Calculated properties

Compound	Space group	Theory	Modulus of rigidity [GPa]	Young's modulus of elasticity [GPa]	measured
Cu2InGaSe4	I-4	r2SCAN	27	72	-
Rh2O3(II)-type indium oxide	-	r2SCAN	75	198	In2O3 (phase not stated): Young's modulus 160.03 GPa (film, 298 K, crystallised by plasma bombardment at -800 V bias, on glass, 30 nm indentation depth, nanoindentation)
rhombohedral Li₈Mg	R-3	r2SCAN	6	15	-
rhombohedral InGeTe	R-3m	r2SCAN	14	35	-
orthorhombic Hf₂Pd₃P₃	Pnma	PBEsol	46	125	-
orthorhombic NaPb₄S₅	Immm	r2SCAN+rVV10	24	63	-
ZrCu2Zn3	P6/mmm	r2SCAN+rVV10	75	190	-
cubic VCo	Fd-3m	r2SCAN	104	264	-
Sr10Fe10O29	Pmmm	r2SCAN+U	89	224	-
chalcopyrite cadmium tin phosphide	-	r2SCAN	31	81	-
tetragonal lead tungstate	-	r2SCAN+rVV10	28	75	-
tetragonal Ag₂MnGeS₄	I-4	r2SCAN	16	43	-